Simulation summary

At the r²SCAN+rVV10 level, Pb2TeCl2 in P-3m1 shows a volume of 30.9 Å^3/atom.
At the hybrid DFT (HSE06) level, TbTiTaO6 in Pmn2_1, No. 31 shows a volume of 11.7 Å^3/atom.